Calculated properties

Within HSE, a complex of a native oxygen interstitial and substitutional silicon on the hafnium site (O_i–Si_Hf) in HZO (#7) (atomically ordered alloy) (remark: some electrons of Si_Hf–O_i(-4) may be the host's own; Si_Hf–O_i(-4) may not be converged; shallow levels aren't counted) is found to have a most negative stable charge state of -4 e.